Computed values

[SCAN] LiBiSeTe (Pmn21), (100) surface, 6.7 Å film (remark: doubtful: it includes the strain energy of another functional's geometry): E_surf = 0.4 J/m²
[PET-OMat-S (machine-learned potential)] La2PtAu (0 1 0) surface (Amm2), film 7.9 angstroms in thickness: E_surf = 0.8 J/m²
[PW91] Al2NP (P3m1), (11-20) surface, 6.9 Å film (remark: doubtful: it includes the strain energy of another functional's geometry): E_surf = 0.4 J/m²
[PBEsol] Zr4CN (1 0 0) surface (Cmmm), film 7.6 angstroms in thickness: E_surf = 2.4 J/m²
[vdW-DF-cx] CuInSTe (11-20) surface (R3m), film 8.4 angstroms in thickness (remark: doubtful: it includes the strain energy of another functional's geometry): E_surf = 0.4 J/m²
[CHGNet 0.3.0+D3(BJ) (machine-learned potential)] GeSi2N4 (1 0 0) surface (P2_1/m), film 13.5 angstroms in thickness: E_surf = 1.8 J/m²
[PBEsol] FeGeSi (Ima2), (010) surface, 5.7 Å film: E_surf = 1.8 J/m²
[PBEsol] rock-salt ScN (0 0 1) surface, film 11.2 angstroms in thickness: E_surf = 1.3 J/m²
[LDA] CoNiSi4 (R-3m), (10-10) surface, 5.4 Å film (remark: doubtful: it includes the strain energy of another functional's geometry): E_surf = 2.1 J/m²
[LDA] Ge6SiC (11-20) surface (P3m1), film 3.8 angstroms in thickness (remark: doubtful: it includes the strain energy of another functional's geometry): E_surf = 0.7 J/m²
[SevenNet-0 (machine-learned potential)] TaMo (1 0 0) surface (Cmmm), film 11.2 angstroms in thickness: E_surf = 2.8 J/m²
[r2SCAN] WMoN2 (P-3m1), (10-10) surface, 7.3 Å film: E_surf = 2.2 J/m²
[PBEsol] theta-Al2Cu (1 0 1) surface, film 7.5 angstroms in thickness: E_surf = 1.3 J/m²
[PBE+D3(BJ)] AlGa2N3 (1 0 0) surface (Imm2), film 4.7 angstroms in thickness (remark: doubtful: it includes the strain energy of another functional's geometry): E_surf = 2.4 J/m²
[WC] MnCo (11-20) surface (P-6m2), film 8.5 angstroms in thickness (remark: doubtful: it includes the strain energy of another functional's geometry): E_surf = 4.2 J/m²
[r2SCAN] SiC2 (P-3m1), (11-20) surface, 4.4 Å film (remark: doubtful: it includes the strain energy of another functional's geometry): E_surf = 2.0 J/m²
[SCAN] NaSbSeTe (11-20) surface (R3m), film 8.4 angstroms in thickness (remark: doubtful: it includes the strain energy of another functional's geometry): E_surf = 0.3 J/m²
[PBEsol] Zr2Ag (0 0 1) surface (I4/mmm), film 11.9 angstroms in thickness: E_surf = 2.5 J/m²
[PBE] Cu2MnSn (1 0 0) surface (Ama2), film 8.5 angstroms in thickness (remark: not the ground state; doubtful: it includes the strain energy of another functional's geometry): E_surf = 1.0 J/m²
[r2SCAN] A-type Sc2O3 (0001) surface, film 11.1 angstroms in thickness: E_surf = 0.6 J/m²
[CHGNet 0.3.0 (machine-learned potential)] In2GaAlN4 (P3m1), (11-20) surface, 5.1 Å film: E_surf = 0.8 J/m²
[PBE+D3(BJ)] CsLaNF (11-20) surface (R3m), film 7.7 angstroms in thickness (remark: doubtful: it includes the strain energy of another functional's geometry): E_surf = 0.7 J/m²
[PBEsol] Co5Ni (0 0 1) surface (P2/m), film 6.0 angstroms in thickness: E_surf = 2.6 J/m²
[PET-OMAD-S+D3(BJ) (machine-learned potential)] wurtzite MgTe (P63mc), (11-20) surface, 13.8 Å film: E_surf = 0.5 J/m²